First-principles data

| Formula | Space group | Case | Method | Remark | Result |
|---|---|---|---|---|---|
| K2MgMoO2(AsO4)2 | P1 | (100) surface, on: cation | r2SCAN | with the NH3 split | E_ads (NH₃, metal/metalloid ion site) -2.53 eV |
| Sc3AsTe2 | C2/m | - | r²SCAN+rVV10 | - | enthalpy of formation -1.46 eV per atom |
| Ruddlesden-Popper Ba2ZrO4 | I4/mmm | Ca on Zr's site | r²SCAN, against HSE06's band edges | - | deepest defect transition level, from the nearer of the VBM and CBM 1.28 eV |
| CdInAlO₄ | No. 63 | - | r2SCAN | - | ρ_calc 6.10 g/cc; energy above the convex hull of competing phases 60 meV per atom; E_coh 4.78 eV per atom |